Simulation summary

compound, space group, case, method, result
NdZnAsO, P4/nmm, "(101) surface, ending in Nd over ZnO", DFT-r2SCAN, outer atoms move out from slab middle (Nd) -0.21 Å
Zr5TaN6(131) surface, "C2/m, no. 12", terminated by Zr5TaN6 over Zr5TaN6, DFT-r2SCAN, outer atoms move out from slab middle (N) 0.09 Å; outer atoms move out from slab middle (Zr) -0.11 Å; outer atoms move out from slab middle (Ta) -0.23 Å
Ta5B2P, I4/mcm, "(101) surface, ending in half a plane of P over Ta", DFT-r2SCAN, outer atoms move out from slab middle (P) -0.10 Å
Al2Si2O7(001) surface, "C2/c, no. 15", terminated by Al over 2 O, DFT-r2SCAN, outer atoms move out from slab middle (Al) -0.65 Å
melilite-type Sr2MgSi2O7(001) surface, -, terminated by 2 Sr over 2 O, DFT-r2SCAN, outer atoms move out from slab middle (Sr) -0.43 Å
GaCrNbO6(100) surface, "P4_2nm, no. 102", terminated by 3 O over GaCrNb, DFT-r2SCAN, outer atoms move out from slab middle (O) 0.08 Å
AgInSbS4(101) surface, "Imma, no. 74", terminated by a half-occupied layer of Sb over Ag, DFT-r2SCAN, outer atoms move out from slab middle (Sb) -0.25 Å
Mo2Ir3B5, Imm2, "(010) surface, ending in half a plane of IrB over Ir", DFT-r2SCAN, outer atoms move out from slab middle (Ir) -0.14 Å; outer atoms move out from slab middle (B) -0.33 Å
Sc10Ge6C, P-31m, "(0001) surface, ending in half a plane of Sc over 3 Ge", DFT-r2SCAN, outer atoms move out from slab middle (Sc) -0.14 Å
Hf2Pt3(101) surface, "I4/mmm, no. 139", terminated by a half-occupied layer of Pt over Pt and Hf, DFT-r2SCAN, outer atoms move out from slab middle (Pt) -0.30 Å
Sr2CuInO3S(101) surface, "P4/nmm, no. 129", terminated by O over In, DFT-r2SCAN, outer atoms move out from slab middle (O) 0.04 Å
Sc3PN(130) surface, "Cmcm, no. 63", terminated by P over Sc, DFT-r2SCAN, outer atoms move out from slab middle (P) 0.05 Å
Nd3Au3Bi4(110) surface, "I-43d, no. 220", terminated by a half-occupied layer of Bi over NdAu, r2SCAN+rVV10, outer atoms move out from slab middle (Bi) 0.07 Å
BaLa2PdO5, P4/mbm, "(100) surface, ending in La over 2 O", DFT-r2SCAN, outer atoms move out from slab middle (La) -0.40 Å
Zr3CN2, P-3m1, "(10-11) surface, ending in half a plane of Zr over N, Zr and C", DFT-r2SCAN, outer atoms move out from slab middle (Zr) -0.14 Å
sulphotsumoite (Bi3Te2S), -, "(0001) surface plane, terminated by S over Bi", r2SCAN+rVV10, outer atoms move out from slab middle (S) 0.00 Å
Lu3SnC, Pm-3m, "(110) surface, ending in half a plane of Lu over LuSnC", DFT-r2SCAN, outer atoms move out from slab middle (Lu) -0.24 Å
Y2AgSe(001) surface, "Cmcm, no. 63", terminated by Y2AgSe over Y2AgSe, DFT-r2SCAN, outer atoms move out from slab middle (Ag) 0.14 Å; outer atoms move out from slab middle (Se) 0.01 Å
Tl2TiO3(101) surface, "Pnma, no. 62", terminated by Tl over Tl and O, DFT-r2SCAN, outer atoms move out from slab middle (Tl) 0.02 Å
dhcp La(10-10) surface, -, terminated by a half-occupied layer of La over La, DFT-r2SCAN, outer atoms move out from slab middle (La) -0.45 Å
Mg2SnO4(100) surface, "P4_122, no. 91", "terminated by a half-occupied layer of O over a half-occupied layer of Mg, a half-occupied layer of O and MgSn", DFT-r2SCAN, outer atoms move out from slab middle (O) -0.45 Å
AgHg2InS4(001) surface, "I-42m, no. 121", terminated by a half-occupied layer of Hg over 2 S, r2SCAN+rVV10, outer atoms move out from slab middle (Hg) -1.22 Å
Fe3Al8, C2/c, "(10-1) surface, ending in 2 Al over Al", DFT-r2SCAN, outer atoms move out from slab middle (Al) -0.22 Å
ScMnAsO, P4/nmm, "(102) surface, ending in MnO over As", DFT-r2SCAN, outer atoms move out from slab middle (Mn) 0.41 Å; outer atoms move out from slab middle (O) -0.22 Å
LuV2O6(011) surface, "P-1, no. 2", "terminated by O over O, O and V", r2SCAN+U, outer atoms move out from slab middle (O) 0.13 Å
ordered Hf0.5Zr0.5O2(111) surface, "P4/nbm, no. 125", terminated by O over 2 O, DFT-r2SCAN, outer atoms move out from slab middle (O) -0.01 Å
Na2TiGeO5, P4/nmm, "(100) surface, ending in half a plane of Na over O", DFT-r2SCAN, outer atoms move out from slab middle (Na) -0.08 Å
chalcopyrite AgGaSe2(102) surface, -, terminated by Se over Ag2Ga2Se2, DFT-r2SCAN, outer atoms move out from slab middle (Se) 0.39 Å
Ba(ClO4)2·3H2O(10-12) surface, "P6_3/m, no. 176", "terminated by O (out of OH2) over OH (out of ClO3H), ClO2 (out of ClO3H), O, 2 O, 2 H (out of OH2) and Cl", DFT-r2SCAN, outer atoms move out from slab middle (O) -1.10 Å
DyNi2B2(11-1) surface, "C2/c, no. 15", terminated by Dy over Ni, DFT-r2SCAN, outer atoms move out from slab middle (Dy) -0.13 Å
BaAl4S7, Pmn21, "(110) surface, ending in Al over S", DFT-r2SCAN, outer atoms move out from slab middle (Al) -0.45 Å
Y6GaBi2(10-10) surface, "P-62m, no. 189", terminated by Y over Bi, r2SCAN+rVV10, outer atoms move out from slab middle (Y) -0.24 Å